DFT results

Formula, Space group, Theory, a [Å], Lattice constant c [Å]
CuAlS2, P-4m2, r2SCAN, 3.709, 5.324